{"compound": "La2RhCuB2N2", "space_group": "P-4m2, tetragonal", "method": "HSE12", "density of states within about 0.2 eV of the Fermi level [states/eV per atom]": 0.297, "shear modulus (Hill average) [GPa]": 66.02, "Young's modulus (Hill average) [GPa]": 173.1, "elastic constant C11 [GPa]": 214.0, "elastic constant C12 [GPa]": 138.0, "elastic constant C13 [GPa]": 111.1}